Crystal; Space group; Method; Theoretical band gap [eV]
Li4Ga3H12(BH4); Cm; r²SCAN; 5.21